compound & space group & system & functional & remark & log10 of the solubility in Br atoms per host atom (100 °C) & log10 of the solubility in Br atoms per host atom (400 °C) & log10 of the solubility in Br atoms per host atom (800 °C) \\
\hline
scandium trialuminide & Pm$\bar{3}$m & interstitial bromine, Br kicks out one Al and occupies its site, Br$_{2}$ partial pressure of 1 bar, neglecting compound formation & DFT-r2SCAN & not checked against measurements & -61.4 & -35.7 & -23.7 \\